DFT results

Within LC-ωPBE-D3(BJ)/SMD//B3LYP-D4, the aqueous cleavage of the Si-O bond of SiF3-OSO2OH (a cluster model of SiO2 in sulfuric acid) by acid hydrolysis with H3O⁺ (3 further explicit waters, etchant at 1 mol/L, associative path) (remark: this method missed its lab check; probably too high, as the hydronium must stay beside the bond) is found to have a Gibbs energy of the reactant complex relative to the separated reactants (25 °C) of -6.0 kJ/mol, a Gibbs energy of the first transition state relative to the separated reactants (Si-O forms, 25 °C) of 16.5 kJ/mol, a Gibbs energy of the first intermediate relative to the separated reactants (adduct, 25 °C) of 11.5 kJ/mol, a Gibbs energy of the second intermediate relative to the separated reactants (adduct, 25 °C) of -8.0 kJ/mol, a Gibbs energy of the third transition state relative to the separated reactants (Si-O breaks and 2 H transfers, 25 °C) of 13.8 kJ/mol and a Gibbs energy of the third intermediate relative to the separated reactants (adduct, 25 °C) of 6.0 kJ/mol.
Within ωB97M-V/SMD//B3LYP-D4 with 12 explicit outer waters, the aqueous half-reaction [Au(C2O4)(OH)(H2O)] + 2 e⁻ ⇌ [Au(C2O4)(OH)]²⁻ + H2O (ligand, in any protonation state: oxalate) (remark: the method's mean absolute error on like measurements is 0.19 V) is found to have a standard reduction potential vs SHE of 0.89 V.
the reaction RhF6(g) + B2H6(g) → Rh(s) + 2 BF3(g) + 3 H2(g) was studied in ωB97M-V with measured sublimation enthalpies (remark: this method missed its lab check), where its reaction enthalpy at 298 K equals -17.31 eV.
Within r2SCAN ΔSCF, a Ga atom (with a share of the trapped electrons; neighbours O at 1.85, 1.89 and 1.90 Å; nearest metal In at 2.67 Å; 5.32 Å from the defect) at interstitial H (charge -1; as a hydroxyl; nearest metals Ga at 2.4 Å, In at 2.4 Å, In at 2.7 Å, Ga at 2.9 Å and In at 2.9 Å) in amorphous In-Ga-Zn oxide (In:Ga:Zn = 5:1:3) (remark: not checked against measurements; a learned potential made the glass; the structure isn't a minimum in HSE06; metals trap two of the electrons, and in HSE06 such forms are almost never as stable as charge +1; includes a lasting rearrangement of the glass; without the cell's charged background, about 0.2 eV higher per unit of positive charge) is found to have a core-level Ga 2p binding-energy shift (relative to its element's mean in the defect-free film) of -0.29 eV.